First-principles data

Task: estimate the DFT-r2SCAN result for V_O near the interfaces of SiO<sub>2</sub> on the two polar faces of 4H-SiC (depth 3.8 Å in a-SiO<sub>2</sub> from interface 2 with the C face (000-1) of 4H-SiC, site with 2 Si neighbours) (remark: one site in one model; the same calculation in HSE06 missed its lab check).
Answer: trap energy E<sub>T</sub> − E<sub>V</sub> for the +2/0 transition, with E<sub>V</sub> of 4H-SiC 0.94 eV